Q: What does RPBE on r2SCAN geometries give for the recoil ejection of HfCl4 from the surface of amorphous HfO2 after 7.5 per nm² O-to-2 Cl replacements on the bare surface (HfCl4 with its shared ligands kicked outward normal to the surface, its Hf bonded to 2 surface Cl atoms and its Cl atoms making 1 bonds to surface Hf, Hf 1.39 Å under the uppermost atom, 1.19 nm², 0 K) (remark: not checked against measurements; a learned potential made the glass)?
A: The energy to remove a neutral HfCl4 fragment to infinity without any relaxation is 2.60 eV.

Task: estimate the r²SCAN result for the recoil ejection of H from the surface of H-passivated Si(110) (initially one H per top-layer Si) with HF added at a coverage of 4.8 nm⁻² (1.25 nm² slab at 0 K, H launched along the outward normal from 0.05 Å below the top atom, 1 bond to substrate Si) (remark: this method missed its lab check on differences between elements' cohesive energies).
Answer: vertical dissociation energy for removing a neutral hydrogen atom at fixed geometry 3.82 eV

Task: estimate the r²SCAN result for the recoil ejection of SiCl from the surface of Si0.5Ge0.5(100)-(2×1) fully H-terminated on the dimers, with 4.9 Cl per nm² on former H sites (recoil group: whole SiCl, direction: outward normal, Si-Ge bonds to surface: 3, depth of group's Si below highest atom: 2.03 Å, cell: 1.22 nm², temperature: 0 K) (remark: not checked against measurements).
Answer: energy to remove a neutral SiCl fragment to infinity without any relaxation 5.79 eV